Calculated properties

## AlH(CH3) adsorbed on (110)-oriented, Al/Ni-terminated NiAl after prior adsorption of 8.5 CO per nm², supercell area of 0.94 nm²
RPBE//rev-vdW-DF2 results
remark: the same calculation in rev-vdW-DF2 missed its lab check on clean surfaces; the layer rearranges into a higher form than its reference, and a lower one may exist; it binds differently on the clean surface
coverage-induced change in adsorption energy from the clean surface (positive if weaker): 1.29 eV

## Mo (molybdenum) (Im-3m, cubic), Ti-C pair (Ti on Mo's site and interstitial C), 108-atom host supercell
PBEsol on rescaled r2SCAN geometries results
remark: not checked against measurements; the interaction reaches far, so further shells and periodic images may matter
binding energy of the lowest-energy configuration found (positive = attractive): 0.272 eV

## gas-phase proton-transfer reaction MoOCl4 + HI → MoOCl3I + HCl
transition-state theory with Eckart tunneling on ωB97M-V//ωB97X-D3(BJ) results
remark: this method missed its lab check on rates
common logarithm of the limiting high-pressure reaction probability per collision at 100 °C: -11.9
common logarithm of the limiting high-pressure reaction probability per collision at 200 °C: -10.2
common logarithm of the limiting high-pressure reaction probability per collision at 300 °C: -9.0
common logarithm of the limiting high-pressure reaction probability per collision at 400 °C: -8.2

## Al3Sc (scandium trialuminide) (Pm-3m, cubic), Mn diffusing by the vacancy mechanism, substitutional on the Al site, paired with V_Al
RPBE on r2SCAN geometries results
remark: the same calculation in r2SCAN missed its lab check
activation energy of diffusion at a fixed vacancy concentration: 1.18 eV